DFT results

| Crystal | Case | Functional | Remark | Absolute IR intensity A per cell (E-field perpendicular to the surface) [km/mol] |
|---|---|---|---|---|
| unpassivated Si(100) reconstructed into asymmetric dimers with p(2×2) periodicity | band of the antisymmetric C-H stretch of CH2 bonded to C and N (the lower in wavenumber of 2 such; one mode per cell) at the reacting site after the step Hf(NEtMe)4 → Hf(NEtMe)3* + NEtMe*, simulation cell of 1.2 nm² | rev-vdW-DF2 | not checked against measurements; the product may have lower forms | 14 |
| amorphous SiO2 with 4.1 OH per nm² | band of the antisymmetric Si-O stretch of O bonded to C and Si (mixed with the skeletal bend at Si bonded to C and three O; one mode per cell) at the reacting site after the step O-H* + SiPh(OMe)3 → O-SiPh(OMe)2* + MeOH, 1.5 nm² cell | rev-vdW-DF2 | not checked against measurements; one small patch, and a learned potential made the glass; the product may have lower forms | 28 |